Calculated properties

r²SCAN run on ZnSc2S4 (zinc scandium sulfide) [Pnma, orthorhombic] finished: mh* along a = 0.48 m_0, b-axis hole effective mass = 0.60 m_0, hole mass parallel to the c-axis = 1.0 m_0
r²SCAN run on LaPt2P2 [I4/mmm] finished: density of states at the Fermi level = 0.17 per eV per atom